Calculated properties

Within DFT (PBE), ZrSiO4 (R-3m, rhombohedral) (under an applied pressure of 6 GPa) is found to have a computed bandgap of 3.7 eV. In the lab, ZrSiO4 (body-centred tetragonal, I41/amd) at ambient pressure shows a band gap of 6.5 eV (approximate).
rhombohedral MoS2 was studied in DFT (PBE), where its computed bandgap equals 0.8 eV.
Within DFT (PBE), Zr3Ti5Si8 (Pmm2) is found to have a computed bandgap of 0.0 eV.
Ti3Co2Ni2Si5 (Pmm2) (+3% biaxial strain in the (001) plane, other dimensions held) was studied in DFT (r2SCAN), where its computed bandgap equals 0.0 eV.
Within DFT (PBEsol), Ba2SnTiO6 (Fm-3m) (at 5 GPa) is found to have a computed bandgap of 3.1 eV.
Within r2SCANh, GeSnO3 (Amm2, orthorhombic) is found to have a computed bandgap of 2.2 eV.
Within DFT (PBE), HgCdSSe (Pmm2, orthorhombic) (biaxial ε_∥ = +2.4%, (001) plane) is found to have a computed bandgap of 0.0 eV.
Within DFT (PBEsol), KC (I41/acd, tetragonal) is found to have a computed bandgap of 3.2 eV.